Computed values

Calculations on WSiC2 (P3m1) (-1% biaxial strain in the (0001) plane) with PBE yield a N(E) within ~0.2 eV of E$_{F}$ of 0.402 states/eV per atom, a strain energy E$_{s}$ of 3.371 meV atom⁻¹ and a ⟨σ$_{∥}$⟩ (tension positive) of -4.729 GPa. With rSCAN, we obtain for tetragonal TaNbRu$_{2}$ (#123) (+3% equibiaxial strain in (100)) a N(E) within ~0.2 eV of E$_{F}$ of 0.829 states/eV per atom. Calculations on monoclinic In$_{6}$NSb$_{5}$ (#6) with PBEsol yield an enthalpy of formation of 0.07 eV atom⁻¹. Calculations on orthorhombic NbTi$_{3}$Si$_{4}$ (#47) with PET-MAD-S 1.6 (machine-learned potential) yield an atomic volume of 14.8 Å^3/atom. Calculations on rhombohedral ZrSn$_{3}$S$_{8}$ (#166) (uniaxial strain ε = +0.8% along [0001]) with r2SCAN+D3(BJ)-ATM yield a strain energy E$_{s}$ of 0.383 meV atom⁻¹ and a uniaxial stress (+ tensile, − compressive) of 0.654 GPa. Calculations on rhombohedral In$_{2}$O$_{3}$ (#148) ([0001]–[11$\bar{2}$0] shear strain: +5.4%) with PBEsol yield a CBM effective mass of 0.18 m₀. Measurements on unstrained In2O3 (Ia-3) find an electron mass of 0.3 m_e (density-of-states). Calculations on orthorhombic Ti$_{2}$WGe$_{6}$ (#21) with MACE-MPA-0 (machine-learned potential) yield a min. optical phonon freq. at Γ (imag. as negative) of 99.25 cm-1. Calculations on L11 NiCu (R-3m) with r²SCAN yield an atomic volume of 10.9 Å^3/atom.